First-principles data

Compound  Case  Functional  In-As distance (bond to the leaving group) [Å]  Magnitude of the imaginary frequency [cm-1]  In-O distance (forming bond) [Å]  Angle between the forming bond and the bond to the leaving group [degrees]
second transition state in the aqueous oxidation of the In-As bond of In(OH)2(H2O)-AsH2 (a cluster model of InAs) by H2O2 with H3O⁺  3 further explicit waters, etchant at 1 mol/L, its parts already together, multistep oxidation; at this point: In-O forms  B3LYP-D4/C-PCM  2.675  91  2.796  75